{"compound": "amorphous In-Ga-Zn-O (In:Ga:Zn = 5:1:6)", "system": "O atom (bonded to 3 In; to 3 In and 1 Zn without the defect; 2.25 Å from the defect) at an O vacancy (charge +2; the missing O was bonded to 4 In; nearest metals In at 1.7 Å, In at 2.1 Å, In at 2.3 Å, In at 2.5 Å and Zn at 3.2 Å)", "method": "LAK on r2SCAN geometries", "remark": "such values missed their lab check; a learned potential made the glass; includes a lasting rearrangement of the glass", "¹⁷O QCC (C_Q) [MHz]": 4.24}
{"compound": "an isolated pair of neutral He and Ag atoms", "system": "lowest electronic state found, classical scattering by the repulsive part of the potential, by centre-of-mass energy", "method": "scalar-relativistic PBE0", "remark": "not checked against measurements", "momentum-transfer cross section at 100 eV [Å²]": 1.57, "momentum-transfer cross section at 300 eV [Å²]": 0.804, "momentum-transfer cross section at 1000 eV [Å²]": 0.341, "momentum-transfer cross section at 3000 eV [Å²]": 0.124}
{"compound": "F on O's site in amorphous In-Ga-Zn oxide (In:Ga:Zn = 1:3:6)", "system": "at an O site originally bonded to Ga at 1.82 Å, Ga at 1.90 Å, Zn at 2.02 Å", "method": "HSE06 (relaxed in HSE06)", "remark": "a learned potential made the glass; not checked against measurements; one site in one model", "incorporation energy of ½F2 into the O vacancy (initial charge 0, final charge +1, Fermi energy at the CBM, negative if exothermic) [eV]": -4.10, "incorporation energy of ½F2 into the O vacancy (initial charge +2, final charge +1, Fermi energy at the CBM, negative if exothermic) [eV]": -4.79}
{"compound": "SiO2/Si(111)", "system": "Si atom (bonded to 1 O at 1.67 Å and 3 Si at 2.32 to 2.38 Å; 5.4 Å from the defect's centre; 0.8 Å into the Si from the interface) at interstitial H (charge +1; 1.2 Å into the amorphous SiO2 from the interface) in a stack", "method": "HSE06", "remark": "one small model of the interface; a lower structure may be missing", "silicon partial atomic charge (IAO scheme, ground state) [e]": 0.59}
{"compound": "low-density non-crystalline InGaZnO4 (mass density 5.53 g/cm³)", "system": "O atom (bonded to 2 In and 2 Zn; 3.11 Å from the defect) at interstitial H (charge -1; as a hydroxyl; nearest metals In at 2.5 Å, In at 2.7 Å, Zn at 2.7 Å, In at 2.7 Å and In at 2.9 Å)", "method": "LAK on r2SCAN geometries", "remark": "such values missed their lab check; a learned potential made the glass; metals trap two of the electrons, and in HSE06 such forms are almost never as stable as charge +1; includes a lasting rearrangement of the glass; the sign means little, as η is near 1", "¹⁷O QCC (C_Q) [MHz]": 2.12}
{"compound": "surface reaction CCHCCHO_ads → CCHCCO_ads + H_ads on single-crystal Ru(10-11)", "method": "optB88-vdW//rev-vdW-DF2", "remark": "the same calculation in rev-vdW-DF2 missed its lab check", "forward barrier E_a,fwd, referenced to the adsorbed reactant [eV]": 0.71}
{"compound": "TiN (100), bare", "system": "reaction Mo(PhEt)2 → Mo(PhEt)* + PhEt* (Mo(PhEt)2 = bis(ethylbenzene)molybdenum) at a full inhibitor layer of bis(dimethylamino)dimethylsilane (bound by SiMe2(NMe2)2 → SiC4H12N* + C2H6N*; 1.1 per nm²), less one molecule per cell,, supercell area of 1.78 nm²", "method": "r2SCAN+rVV10", "remark": "not checked against measurements; a structure isn't fully relaxed; from a constrained structure, not a true saddle", "transition-state energy relative to the separated reactants [eV]": -1.15, "ΔE‡ shift of the TS level by the inhibitor (inhibited − uninhibited, best site on each) [eV]": -1.13}
{"compound": "third intermediate in the aqueous cleavage of the Si-N bond of Si(NH2)F2-NHSiH3 (a cluster model of silicon nitride) by HF with H3O⁺", "system": "3 further explicit waters, etchant at 1 mol/L, its parts already together, associative path; at this point: adduct", "method": "B3LYP-D4/C-PCM", "Si–N_LG distance (LG: leaving group) [Å]": 1.928, "internuclear separation R(Si–O) of the new bond [Å]": 1.629, "angle between the newly formed bond and the leaving-group bond [deg]": 89}
{"compound": "Cu_Al at the Σ5 (310)[001] STGB in L1₂ Al3Sc", "system": "one Al atom replaced by solute per 1.06 nm² of GB, 0.9 Å from the boundary plane", "method": "r²SCAN", "remark": "not checked against measurements", "segregation energy from substitutional solution in the Al3Sc bulk (negative when the solute is bound) [eV]": -0.71}
{"compound": "H-terminated Si(001)-(2×1) except at the reaction site", "system": "reaction SiH2(g) → SiH2* (addition to dangling bonds; the Si atom bridges the two sites) at the two atoms of one dimer (bare Si and bare Si), surface supercell of 2.36 nm²", "method": "r2SCAN+rVV10", "remark": "not checked against measurements; a structure isn't fully relaxed", "ΔE_rxn from the separated reactants to the product [eV]": -3.85}
{"compound": "gaseous GaO", "system": "name: gallium monoxide", "method": "ωB97M-V without VV10//ωB97X-D3(BJ)", "remark": "not checked against measurements", "α_iso (static, electronic) [Å^3]": 6.15}
{"compound": "the reaction H2O* + I* → HI* + OH* on Si-terminated TaSi2(10-12)", "method": "RPBE//rev-vdW-DF2", "remark": "not checked against measurements; the surface itself rearranges", "reaction energy relative to isolated adsorbed species, without coadsorbate interactions [eV]": 0.43}
{"compound": "amorphous Si3N4 with 4.3 NH2 and 4.3 NH per nm², carrying the product of Mo(PhEt)2 → Mo(PhEt)* + PhEt", "system": "reaction Mo(PhEt)* + H2 → Mo(H2)* + PhEt (with further changes of bonds, with the co-reactant's H-H bond parted), supercell area of 1.16 nm²", "method": "optB88-vdW//r2SCAN+rVV10", "remark": "not checked against measurements; a lower path may exist; its edge-sharing tetrahedra may be unusually reactive; one patch of a glass that a learned potential made; other bonds change too; the precursor's own reaction is doubtful; the saddle covers only part of the step; the slab has a lower form", "energy barrier with respect to the adsorbed state [eV]": 1.56, "transition-state energy relative to the separated reactants [eV]": 1.40}
{"compound": "gas-phase reaction V(nPr)Cl3 → VCl3 + nPr", "method": "a collision-limit estimate on CCSD(T)//PBE0-D3(BJ)", "remark": "not checked against measurements; the program warned about an electronic state", "log10(k∞,max/s⁻¹) at 200 °C": -2.7, "log10(k∞,max/s⁻¹) at 300 °C": 1.2, "log10(k∞,max/s⁻¹) at 400 °C": 3.9}
{"compound": "CF2 on amorphous HfO2 (6.7 F per nm²)", "system": "adsorbed without dissociation, 0.84/nm²", "method": "r2SCAN+rVV10", "remark": "not checked against measurements; one small patch, and a learned potential made the glass; the surface is metastable, as it has a lower form; at best metastable, as a reacted form is lower in r2SCAN+rVV10; a bond of the surface opens", "E_ads (negative for stable adsorption) [eV]": -1.46}
{"compound": "the gas-phase dissociation CuHCl → CuCl + H", "method": "B2GP-PLYP-D3(BJ)//ωB97X-D3(BJ)", "remark": "not checked against measurements; the double hybrid and the other functionals disagree", "bond dissociation energy (BDE) at 0 K [eV]": 0.83}